Simulation summary

| formula | space group | functional | electron density-of-states effective mass [m_e] | effective density of states in the conduction band at 300 K [per cm³] | energy difference from the first conduction band to the next with the same spin [eV] | energy distance to the bottom of the conduction band of opposite spin [eV] | effective mass of holes [m_e] | hole density-of-states effective mass [m_e] |
|---|---|---|---|---|---|---|---|---|
| MoCrF6 | R-3 | r²SCAN+U | 6.1 | 3.8e+20 | 0.00 | 0.74 | 12 | 14 |